When Zn2MgS3 (P3m1) ((0001) biaxial strain, ε = -0.5%) is calculated with LDA, the volume is 20 Å³ per atom. When PtNiB2 (I-4m2) (under 4.5 GPa) is calculated with GGA-PBEsol, the volume is 12 Å³ per atom. We ran PET-OMat-S (machine-learned potential) on ordered MgScMo0.5W0.5O4 (C2/m) (under 10 GPa) (remark: not the ground state; doubtful: it relaxed to a cell whose proportions differ from the given one's by over 8%) and found that its volume is 12 Å³ per atom. When ordered AlP0.5Sb0.5 (R3m) is calculated with r2SCAN+rVV10, the volume is 25 Å³ per atom. We ran SCAN+rVV10 on PdPtTe3S (Cm) and found that its volume is 22 Å³ per atom. We ran r2SCAN+rVV10 on ScY2N2 (Cm) and found that its volume is 17 Å³ per atom. When Ga2CuRh4Cr (P4/mmm) (under 7.5 GPa) is calculated with HSE, the volume is 13 Å³ per atom. When Al3W (P4/mmm) is calculated with r2SCAN+rVV10, the volume is 15 Å³ per atom. We ran SevenNet-0 (machine-learned potential) on ordered Mg0.25Cd0.5Hg0.25S (Pm) and found that its volume is 26 Å³ per atom. When TaCo2Si2 (I4/mmm) is calculated with LDA, the volume is 12 Å³ per atom. When WTi2Mg (P4/mmm) is calculated with HSE, the volume is 18 Å³ per atom. When barium monoxide (F-43m) is calculated with PET-OMAD-S (machine-learned potential), the volume is 26 Å³ per atom.